DFT results

formula & symmetry & theory & mean atomic volume [Å3/atom] \\
\hline
Tl4GaAlSb6 & Pm & DFT-PBE & 35.9 \\